According to r2SCAN+SOC, the (10-10) face of Zr2MoB6 in P6/mmm (9.3 Å thick) has a density of states within about 0.2 eV of the Fermi energy of 0.296 states/eV per atom. According to LDA, WMo2S6 in Cm has an orientationally averaged effective hole mass (harmonic average) of 0.805 m0. According to PBEsol, the (110) face of RhCo4Al5 in P4/mmm (8.1 Å thick) has a WF of 4.96 eV. At the PET-OMAD-S (machine-learned potential) level, HgSnS in P3m1 shows a softest optical mode frequency at q = 0 (negative if unstable) of 71.56 cm⁻¹. According to PBEsol, NbMoCo5Pt in P1 has a mass density of 11.70 g/cm3, an average nearest-neighbor distance of 2.482 Å, a cell parameter a of 6.609 Å, a b of 6.611 Å, a lattice parameter c of 6.682 Å and a mean bond length at the Nb site for 12-fold coordination of 2.600 Å. According to PET-OMat-S (machine-learned potential), Ca2Pd3Ag in R-3m has an elastic stiffness c44 of 29.55 GPa and a Poisson's ratio (Hill) of 0.317. At the PBEsol level, the V_Ta^{0} defect (site 1 of 2) in Ti3Ta2Nb2N7 in Cm (supercell size: 42 atoms) shows a density of states within about 0.4 eV of the Fermi energy of 0.464 states/eV per atom. According to LDA, the (100) face of Mg4AgCu in I422 (16.2 Å thick) (remark: doubtful: it includes the strain energy of another functional's geometry) has a surface energy σ of 1.14 J/m2. According to HSE06, SrMgTiPt2 in I-4m2 has a density of states within about 0.2 eV of the Fermi energy of 0.569 states/eV per atom. At the LDA level, the V_Ca^{0} defect in LiCa2RuO6 in P21/c (supercell size: 40 atoms) shows a density of states within about 0.4 eV of the Fermi energy of 0.457 states/eV per atom, a net spin magnetic moment per cell of 0.004 Bohr magnetons and a largest local spin magnetic moment μ_spin of 0.002 Bohr magnetons. At the OFR2 level, Al2PAs in C2/m shows a density of states within about 0.4 eV of the Fermi energy of 0.208 states/eV per atom. At the r2SCAN level, Cd4MnS4Se in I-4 shows a formation energy from the elements of -0.87 eV atom⁻¹. At the AM05 level, CuAgZnZrSe4 in C2 shows a V/N of 24.0 Å³ per atom. According to PBEsol, the (11-20) face of Sc2PAs in P63/mmc (9.4 Å thick) has a density of states within about 0.2 eV of the Fermi energy of 0.345 states/eV per atom. According to r2SCAN, the (100) face of Ag2GeS3 in Imm2 (3.8 Å thick) has an IP of 5.66 eV. According to PBEsol, the (10-10) face of MgCu3Zn2 in P63/mmc (3.6 Å thick) has a surface energy σ of 1.50 J/m2. According to r2SCAN, a (100) film of CaPdNiP2 (about 8 Å thick) has a WF of 3.89 eV. At the r2SCAN level, HfZrGe2As2 in P4mm shows a cell parameter a of 3.671 Å and a lattice parameter c of 8.321 Å. According to HISS, RuCo5Ni4 in Pm has a density of states within about 0.4 eV of the Fermi energy of 0.219 states/eV per atom, a spin polarization near E_F of -12.88 % and a largest local spin magnetic moment μ_spin of 2.212 Bohr magnetons. According to SevenNet-l3i5 (machine-learned potential), InAl2BP4 in Amm2 has an incompressibility of 67 GPa. At the LDA level, TaAg in Pm-3m shows a computed bandgap of 0.00 eV. According to PBEsol, a (100)-oriented film of FeIr2Pt (thickness ~8 Å, Ru replacing the outermost Fe atoms) has a density of states within about 0.2 eV of the Fermi energy of 1.274 states/eV per atom, a spin polarization near E_F of -9.27 % and a largest local spin magnetic moment μ_spin of 2.712 Bohr magnetons. According to MACE-MPA-0 (machine-learned potential), the (001) face of CaNiGa2 in Cmcm (10.3 Å thick) has a surface energy σ of 1.10 J/m2. According to HSE06, the Pd_Cu defect in Nb2CuAl3 in P63/mmc (dopant: Pd, 16.7%) has a density of states within about 0.4 eV of the Fermi energy of 0.245 states/eV per atom. At the r2SCAN level, the (010) face of Y4AlCl5 in C2/m (5.6 Å thick) shows a computed bandgap of 0.00 eV. According to HSE12s, the (11-20) face of Pd2NiAu in R-3m (5.5 Å thick) has a computed bandgap of 0.00 eV. At the r2SCAN level, SrCaSeS3 in Aem2 shows a mean nearest-neighbour distance of S of 2.156 Å. According to PBEsol, a (010)-oriented film of SrLa5Ag6 (roughly 8 Å in thickness, a {110} face of the cubic parent, outermost silver substituted with gold) has a density of states within about 0.2 eV of the Fermi energy of 1.029 states/eV per atom. At the HISS level, the (10-10) face of MgCdZnSe3 in P63mc (3.6 Å thick) shows a computed direct band gap of 3.444 eV. According to HSE06, the Hf_Al defect (6-fold site) in Pt2Al3 in P-3m1 (1-in-18 replacement) has a density of states within about 0.4 eV of the Fermi energy of 0.186 states/eV per atom. According to HSE06, a sheet of ZrTeS4 has a computed width of the largest electronic gap close to E_F of 1.828 eV and a computed E_LUMO − E_HOMO of 1.828 eV. At the r2SCAN level, the (100) face of Ta2Au in Fmmm (9.1 Å thick) shows a computed bandgap of 0.00 eV.